Computed values

| compound | symmetry | theory | calculated E$_{g}$^dir [eV] |
|---|---|---|---|
| GaIn$_{3}$Se$_{4}$ | Pm, #6 | revPBE+D3(BJ) | 0.412 |